defect chalcopyrite ZnGa$_{2}$S$_{4}$ (I$\bar{4}$), conduction electrons by HSE06 + spin-orbit coupling → maximum S²σ/τ at 300 K for abs(S) ≥ 100 μV/K 2.0 ×10¹⁰ W/(m K² s), maximum S²σ/τ at 600 K for abs(S) ≥ 100 μV/K 5.5 ×10¹⁰ W/(m K² s), maximum S²σ/τ at 900 K for abs(S) ≥ 100 μV/K 14 ×10¹⁰ W/(m K² s)
RbScHBP$_{2}$O$_{9}$ (P$\bar{1}$) by r²SCAN → phonon free energy at 50 K 111 meV/atom, phonon free energy at 100 K 109 meV/atom, phonon free energy at 200 K 102 meV/atom, phonon free energy at 298 K 89 meV/atom, phonon free energy at 600 K 19 meV/atom, phonon free energy at 1000 K -122 meV/atom
ZnSnF6 (R-3), electrons by HSE06 + spin-orbit coupling → Seebeck coefficient S at T = 600 K and doping concentration 1e+18 cm⁻³ -504 uV/K, Seebeck coefficient S at T = 600 K and doping concentration 1e+19 cm⁻³ -308 uV/K, Seebeck coefficient S at T = 600 K and doping concentration 1e+20 cm⁻³ -131 uV/K
Ba$_{2}$BiVO$_{6}$ (Cmc2$_{1}$), conduction electrons by r2SCAN + spin-orbit coupling → Seebeck coefficient S at T = 600 K and doping concentration 1e+18 cm⁻³ -653 uV/K, Seebeck coefficient S at T = 600 K and doping concentration 1e+19 cm⁻³ -455 uV/K, Seebeck coefficient S at T = 600 K and doping concentration 1e+20 cm⁻³ -256 uV/K, Seebeck coefficient S at T = 600 K and doping concentration 1e+21 cm⁻³ -52 uV/K
BSe (R3m) by r2SCAN+rVV10 → calculated nonpolar reference bandgap 2.04 eV
CsAsF$_{6}$ (R$\bar{3}$), hole carriers by HSE06 + spin-orbit coupling (remark: The holes are so heavy that they may hop rather than move in bands, which the calculation assumes) → Seebeck coefficient S at T = 300 K and doping concentration 1e+18 cm⁻³ 889 uV/K, Seebeck coefficient S at T = 300 K and doping concentration 1e+19 cm⁻³ 690 uV/K, Seebeck coefficient S at T = 300 K and doping concentration 1e+20 cm⁻³ 492 uV/K, Seebeck coefficient S at T = 300 K and doping concentration 1e+21 cm⁻³ 293 uV/K
Sr2FeNbO6 (P21/c) by r2SCAN+U and HSE06 → maximum polar-mode LO frequency ω$_{LO}$ 761 cm-1
orthorhombic Sb$_{2}$Se$_{3}$, conduction electrons by PBEsol on HSE06 bands + spin-orbit coupling (remark: Along at least one direction, the mobility isn't converged) → effective density of states (300 K) 2.1 ×10¹⁹ per cm³, modelled thermopower at 300 K for a carrier density of 1 × 10¹⁸ cm⁻³ -450 uV/K, highest model-predicted power factor (PF) at 300 K 7.9 μW/(cm K²), clamped-ion dielectric permittivity ε(∞) 15.0, static relative permittivity 71.7, high-energy cut-off of the phonon spectrum 28 meV
ordered Zr$_{0.75}$Ti$_{0.25}$S$_{2}$ (R$\bar{3}$m) by r2SCAN + spin-orbit coupling (remark: The undoped crystal's own electrons and holes change the coefficient by 10 μV/K or more up to 10¹⁸ per cm³ at 600 K and up to 10¹⁹ at 900 K, and the second set's often at heavier doping and lower temperature too. Those values hang on the gap, and on giving electrons and holes the same relaxation time. r2SCAN usually makes a gap too narrow. HSE06 gives these bands a gap of 1.28 eV) → intrinsic Seebeck coefficient along the a axis at 600 K -243 uV/K, intrinsic Seebeck coefficient along the a axis at 900 K -106 uV/K, undoped thermopower at 600 K with ∇T along c 477 uV/K, undoped thermopower at 900 K with ∇T along c 339 uV/K
HgSnS (P2$_{1}$/m) by HSE06 + spin-orbit coupling → undoped Seebeck coefficient at 300 K in the density-of-states scattering model 31 uV/K, undoped Seebeck coefficient at 600 K in the density-of-states scattering model 42 uV/K, undoped Seebeck coefficient at 900 K in the density-of-states scattering model 44 uV/K
MnSc$_{2}$Se$_{4}$ (C2/m), for T = 600 K by r²SCAN → ω at 50% κ$_{ph}$ accumulation 56 cm-1, ω at 90% κ$_{ph}$ accumulation 177 cm-1
Ca$_{5}$SnTe$_{6}$ (C2/m) by HSE → clamped-ion dielectric permittivity ε(∞) 7.08, real part of the refractive index 2.66, Δn 0.008, reflectance R (hν < E$_{g}$) 0.206, electronic polarizability volume 61.6 Å³ per formula unit
Cu$_{2}$O$_{3}$ (Ia$\bar{3}$) by r²SCAN → one-dimensional rms displacement of Cu atoms at 0 K 0.039 angstrom, one-dimensional rms displacement of O atoms at 0 K 0.057 angstrom
Sc(H2PO4)3 (R3c) by r²SCAN → dν/dP of the highest-wavenumber mode -16.0 cm-1/GPa, mode Grüneisen parameter γ of the highest optical phonon -0.23, smallest Gruneisen parameter of phonon modes at 50 cm-1 and above -6.1, bulk modulus 50 GPa
SrI2·H2O (Pnma) by r2SCAN+rVV10 → formation energy relative to the convex hull 0.0 meV/atom, cohesion energy 3.62 eV atom⁻¹, ρ$_{calc}$ 4.45 g/cm^3, formation energy with SOC -1.553 eV atom⁻¹ [measured: formation enthalpy = -212.2 kcal/mol for SrI2(H2O)1 (single crystal, 298 K)]
SmPS (Pnma), for T = 600 K by r²SCAN → median v$_{g}$ of heat-carrying phonons along the direction of lowest κ 2.0 km s⁻¹, median τ of heat-carrying phonons along the direction of lowest κ 9.6 ps
Mg5TeSe4 (I-4m2) by r2SCAN+rVV10 and r2SCAN (remark: signs depend on the cell's orientation) → piezoelectric strain coefficient d$_{15}$ -9.4 pC/N, piezoelectric strain coefficient d$_{31}$ -4.9 pC/N
Mn(NO$_{3}$)$_{2}$ (Pa$\bar{3}$) by r2SCAN+U and HSE06 → wavenumber of the most intense infrared band 1379 cm-1, highest infrared intensity among the vibrational modes 4512 km/mol, total IR intensity 5224 km/mol, maximum polar-mode LO frequency ω$_{LO}$ 1476 cm-1
Y$_{2}$ZnRhO$_{6}$ (P2$_{1}$/c) by PBEsol+U → clamped-ion dielectric permittivity ε(∞) 8.79, ionic dielectric constant 14.3, real part of the refractive index 2.96, Δn 0.371, reflectance R (hν < E$_{g}$) 0.246, electronic polarizability volume 19.4 Å³ per formula unit
Sc3BO6 (Cmc21), at 600 K by r²SCAN → lattice thermal conductivity κ$_{L}$ 3.4 W/m-K, monoisotopic lattice thermal conductivity 3.4 W/m-K, lattice thermal conductivity at a crystallite size of 100 nm 3.0 W/m-K, phonon thermal diffusivity 0.93 mm²/s, isochoric heat capacity Cv 3.67 MJ/(m³ K), anharmonic linewidth/frequency (heat-capacity-weighted, %) 3.8
Cu$_{4}$HfSe$_{4}$ (I$\bar{4}$2m) by r²SCAN → phonon cutoff frequency 276 cm-1, frequency of the uppermost LO branch as q → 0 272 cm-1, mean vibrational frequency 137 cm-1, Debye temperature θ$_{D}$ from the average phonon frequency 263 K, largest phonon DOS gap 72 cm-1, zero-point energy correction 25.5 meV/atom
YZn$_{12}$ (I4/mmm) by r²SCAN → λ$_{e}$-ph 0.28, partial λ of the lowest three phonon branches relative to λ$_{tot}$ 20 %, T$_{c}$ 0.00 K, anisotropic superconducting transition temperature 0.00 K, γ (with electron-phonon mass enhancement) 6.8 mJ/(K² mol of formula units), DOS at E$_{F}$ summed over both spin channels 0.17 per eV per atom
CaZnGe (P$\bar{6}$m2), conduction electrons by HSE06 + spin-orbit coupling → Seebeck coefficient S at T = 300 K and doping concentration 1e+18 cm⁻³ -13 uV/K, Seebeck coefficient S at T = 300 K and doping concentration 1e+19 cm⁻³ -13 uV/K, Seebeck coefficient S at T = 300 K and doping concentration 1e+20 cm⁻³ -13 uV/K, Seebeck coefficient S at T = 300 K and doping concentration 1e+21 cm⁻³ -9 uV/K
Tl$_{2}$Zr$_{3}$OF$_{12}$ (R$\bar{3}$m) by r²SCAN → maximum polar-mode LO frequency ω$_{LO}$ 673 cm-1
post-perovskite MgGeO$_{3}$, for T = 300 K by r²SCAN → lattice thermal conductivity κ$_{L}$ 5.7 W/m-K, monoisotopic lattice thermal conductivity 5.7 W/m-K, lattice thermal conductivity at a crystallite size of 100 nm 4.8 W/m-K, phonon thermal diffusivity 1.7 mm²/s, isochoric heat capacity Cv 3.29 MJ/(m³ K), anharmonic linewidth/frequency (heat-capacity-weighted, %) 5.3
Ba$_{2}$Mn$_{2}$Sb$_{2}$O (P6$_{3}$/mmc) by r2SCAN+rVV10 → average on-site harmonic force constant for barium 75 N/m, average on-site harmonic force constant for manganese 112 N/m, average on-site harmonic force constant for antimony 90 N/m, average on-site harmonic force constant for oxygen 131 N/m
Ge(PO4)F (Pnma) by r²SCAN → one-dimensional rms displacement of Ge atoms at 0 K 0.034 angstrom, one-dimensional rms displacement of P atoms at 0 K 0.037 angstrom, one-dimensional rms displacement of O atoms at 0 K 0.056 angstrom, one-dimensional rms displacement of F atoms at 0 K 0.057 angstrom
CoGaGe (P4/nmm) by r²SCAN → phonon cutoff frequency 307 cm-1, mean vibrational frequency 179 cm-1, Debye temperature θ$_{D}$ from the average phonon frequency 344 K, largest phonon DOS gap 0 cm-1, zero-point energy correction 33.3 meV/atom, isochoric specific heat capacity (298 K) 0.348 J g⁻¹ K⁻¹
Cs$_{2}$MnV$_{2}$O$_{6}$Br$_{2}$ (Cmm2) by r2SCAN+U → formation energy relative to the convex hull 11 meV/atom, ρ$_{calc}$ 3.89 g/cm^3
Cu$_{2}$(CH$_{4}$N$_{2}$S)(CN)$_{2}$ (P2$_{1}$) by r²SCAN → average on-site harmonic force constant for copper 129 N/m, average on-site harmonic force constant for carbon 701 N/m, average on-site harmonic force constant for nitrogen 764 N/m, average on-site harmonic force constant for hydrogen 271 N/m, average on-site harmonic force constant for sulfur 225 N/m
Ti$_{4}$NbC$_{4}$ (I4/m) by r²SCAN → a-axis resistivity at 300 K 28 μΩ·cm, electrical resistivity along the c axis at 300 K 45 μΩ·cm
RbPrS2 (R-3m), at 600 K by r2SCAN+rVV10 → ω at 50% κ$_{ph}$ accumulation 53 cm-1, ω at 90% κ$_{ph}$ accumulation 109 cm-1